DFT results

orthorhombic HfSi2 (hafnium disilicide) (Cmcm), Cl_i defect; LAK + defect scattering theory (remark: not checked against measurements; a host atom left its site as it relaxed; another form has nearly the same energy); average residual resistivity per at.% over crystal directions, dilute limit: 70.5 μΩ cm per at.%
elementary step AlF2* + * → AlF* + F* on Al3Ti(110) with Al termination; RPBE//rev-vdW-DF2 (remark: this method puts whole depositions too far uphill); reaction energy E_rxn, non-interacting separate adsorbates: 0.52 eV
a-InGaZnO4 at a low density of 4.75 g/cm³, O atom (bonded to 3 In and 1 Zn at 1.97 to 2.37 Å), sample 6, generated by quenching, no defect introduced; LAK on r2SCAN geometries (remark: such values missed their lab check; a learned potential made the glass); C_Q(¹⁷O): 2.63 MHz
In-Ga-Zn oxide (amorphous, 1:4:1 metal atomic ratio), Ga atom (bonded to 4 O at 1.84 to 1.89 Å) (the higher in coupling of 2 such), sample 2, generated by quenching, no defect introduced; HSE06 on r2SCAN geometries (remark: such values missed their lab check; a learned potential made the glass); quadrupole interaction constant C_Q of the ⁷¹Ga nucleus: -15.7 MHz
dissociation of NiCl2(C2H4) into NiCl(C2H4) and Cl in the gas phase; ωB97M-V//ωB97X-D3(BJ) (remark: not checked against measurements); bond dissociation energy D_0: 2.68 eV
fluorinated α-Al2O3(0001), θ(F) = 10.2 nm⁻², reaction Al* + 3 F* + 2 pyridine(g) → Al vacancy + AlF3(py)2(g) (py = pyridine) at a top Al atom (originally bonded to 3 F and 3 O), 1.37 nm² supercell with the surface rebuilt; HSE06-D3(BJ)//r2SCAN+rVV10 (remark: not checked against measurements; the starting site has a lower form; the surface has many rebuilt forms, and lower ones may exist); overall reaction energy per removed atom: 1.80 eV
α-cristobalite SiO2(101) with 4.9 single silanols per nm², C atom (in CH3; bonded to 3 H, and to Si of the surface) of reacted GaMe (split into GaHO (with OH from the slab, with no bond to the surface) and CH3 (on Si)), coverage 0.61 per nm²; r2SCAN ΔSCF on r2SCAN+rVV10 geometries (remark: its lab check passed, but had no case like this; other products may be lower); EB(C 1s) (adsorbate-free surface E_vac = 0, calibrated to one experimental line): 289.76 eV
gas-phase ligand exchange Ru(acac)2(CO)2 + Si2H6 → RuH(acac)(CO)2 + CH3C(O)CHC(CH3)OSiH2SiH3, acac: acetylacetonate; ωB97M-V//ωB97X-D3(BJ) (remark: not checked against measurements); enthalpy of reaction at 298 K: 30.4 kJ mol⁻¹; reaction Gibbs free energy (T = 100 °C, p = 1 bar): 14.5 kJ mol⁻¹; reaction Gibbs free energy (T = 200 °C, p = 1 bar): 9.9 kJ mol⁻¹; reaction Gibbs free energy (T = 300 °C, p = 1 bar): 5.3 kJ mol⁻¹; reaction Gibbs free energy (T = 400 °C, p = 1 bar): 0.6 kJ mol⁻¹
single gas-phase pair of neutral Cl and Ru atoms, lowest electronic state obtained, classical binary collision, repulsive part of the potential only, energy in the centre-of-mass frame; scalar-relativistic r2SCAN (remark: not checked against measurements); σm at 100 eV: 3.72 Å²; σm at 300 eV: 2.35 Å²; σm at 1000 eV: 1.24 Å²; σm at 3000 eV: 0.601 Å²
reaction CH2C* → CH2* + C* on N-terminated ε-TaN(10-11); harmonic transition-state theory on optB88-vdW//rev-vdW-DF2 (remark: the same calculation in rev-vdW-DF2 missed its lab check on barriers); log10(k1/s⁻¹), forward step, T = 200 °C: -7.1; log10(k1/s⁻¹), forward step, T = 300 °C: -3.6; log10(k1/s⁻¹), forward step, T = 400 °C: -1.1; log10 of the reverse rate constant in s⁻¹ at 300 °C, per site at unit coverages: -1.1
near-interface oxygen vacancy in a-Al2O3/a-InGaZnO4, distance to interface 1 = 0.2 Å, in a-InGaZnO4, nearest neighbors 1 × Al, 1 × Ga, 1 × Zn; HSE06 (remark: one site in one model; a metastable level; the glass itself may hold the carrier; this method missed its lab check; includes rebonding); vertical charge transition level above the VBM of amorphous InGaZnO4 (charge 0 → +1): 0.85 eV; reorganisation energy released in charge state +1 after vertical charge transition from 0: 1.27 eV; mass-weighted distortion ΔQ (+1/0): 4.6 amu^½ Å
I⁻ formation from gaseous GeI2 by electron-induced ion-pair dissociation, leaving GeI⁺; CCSD(T)//ωB97X-D3(BJ) (remark: not checked against measurements); Eth (thermochemical, 0 K): 6.84 eV